First-principles data

## L12 Cu3Ag in Pm-3m, neutral Cu-on-Ag antisite, 32-atom cell, Ag-rich
DFT (r2SCAN) results
formation energy E_f: -0.38 eV

## fluorite-type LuH₂, neutral H vacancy, Lu-rich limit, 24-atom supercell
DFT (PBE) results
formation energy E_f: 0.29 eV

## Sb₄S₃Te₃ in P-1, neutral Sb vacancy (site 2 of 2), 30 atoms per supercell, pure elements as reference
DFT (PBE) results
remark: doubtful: it includes the strain energy of another functional's geometry
formation energy E_f: 1.06 eV

## TiSnS₄ in P3m1, neutral S self-interstitial, 24 atoms per supercell, pure elements as reference
MACE-MPA-0+D3(BJ) (machine-learned potential) results
formation energy E_f: 0.64 eV

## GeSi2C2Sn in P3m1, neutral Ge vacancy (site 1 of 2), 48-atom cell, from the pure elements
rev-vdW-DF2 results
remark: doubtful: it includes the strain energy of another functional's geometry
formation energy E_f: -1.12 eV

## InGaPSb in Pmm2, neutral P-on-Sb antisite defect, (001) biaxial strain ε = -1.6% (indexed on the ordered crystal's axes), 32 atoms per cell, elemental reference states
DFT (LDA) results
remark: doubtful: it includes the strain energy of another functional's geometry
formation energy E_f: -0.08 eV

## SnPtTe₄ in P2/m, neutral Te-on-Pt antisite defect, 24 atoms per supercell, pure elements as reference
SCAN results
remark: doubtful: it includes the strain energy of another functional's geometry
formation energy E_f: 1.75 eV

## Co₃Ni₃P₄ in Pmm2, neutral P vacancy (next to 4 Co and 3 Ni), 30 atoms per supercell, pure elements as reference
DFT (PBE) results
formation energy E_f: 1.90 eV

## Sn₃ZnO₄ in P-1, neutral Sn vacancy (site 3 of 3), 32 atoms per supercell, pure elements as reference
PBE+D3(BJ) results
formation energy E_f: 2.43 eV

## CdTe in P3m1, neutral Cd vacancy, Cd-rich limit, 36-atom supercell
PET-OMat-S (machine-learned potential) results
formation energy E_f: 2.09 eV

## GeSb₂SeTe₃, neutral Ge-on-Se antisite defect in a sheet, 28 atoms per supercell, pure elements as reference
MACE-MPA-0 (machine-learned potential) results
formation energy E_f: 1.35 eV

## TaNb5AsP5 in Cm, neutral As-on-Nb antisite (site 5 of 5), 36-atom cell, from the pure elements
optB88-vdW results
remark: doubtful: it includes the strain energy of another functional's geometry
formation energy E_f: 4.51 eV

## WSSe in Pm, neutral Se vacancy (site 3 of 4), 24-atom cell, from the pure elements
r²SCAN+D3(BJ)-ATM results
remark: doubtful: it includes the strain energy of another functional's geometry
formation energy E_f: 3.07 eV

## Ge₃Si₃N₈ in R3, neutral Ge vacancy, 28 atoms per supercell, pure elements as reference
PET-OMat-S (machine-learned potential) results
formation energy E_f: 7.81 eV

## MoSeTe in P-6m2, neutral Se vacancy, 24 atoms per supercell, pure elements as reference
rev-vdW-DF2 results
formation energy E_f: 3.43 eV

## Bi₂Sb₂SeTe₅ in Cm, neutral Bi vacancy (site 2 of 2), 30 atoms per supercell, pure elements as reference
PBE+D3(BJ) results
formation energy E_f: 2.51 eV

## GeSi₄C in P3m1, neutral Si-on-Ge antisite defect, 24 atoms per supercell, pure elements as reference
DFT (PBEsol) results
formation energy E_f: -0.15 eV

## Mg₄SnSiO₈ in F-43m, neutral O vacancy (next to 1 Si), 28 atoms per supercell, pure elements as reference
DFT (PBE) results
formation energy E_f: 5.98 eV

## InCu₇O₄ in P2/m, neutral Cu vacancy (site 2 of 4), 24 atoms per supercell, pure elements as reference
DFT (PBEsol) results
formation energy E_f: -0.07 eV

## W₂MoS₆ in Cm, neutral W vacancy (site 1 of 2), 27 atoms per supercell, pure elements as reference
PBE+D3(BJ) results
formation energy E_f: 6.74 eV

## Ti2TaNbRu4 in P4/mmm, neutral Ti-on-Nb antisite, 32-atom cell, from the pure elements
DFT (r2SCAN) results
remark: doubtful: it includes the strain energy of another functional's geometry
formation energy E_f: -1.44 eV

## MgZnO2 in Cm, neutral O vacancy (site 5 of 8), 32-atom cell, from the pure elements
DFT (r2SCAN) results
formation energy E_f: 5.24 eV

## ScSn3 in P63/mmc, neutral Sc vacancy, 24-atom cell, Sc-rich
DFT (PBEsol) results
formation energy E_f: 1.47 eV

## Hf₅Si₃ in P6₃/mcm, neutral Hf vacancy (15-fold site), Si-rich limit, 32-atom supercell
PET-OMat-S (machine-learned potential) results
formation energy E_f: 2.42 eV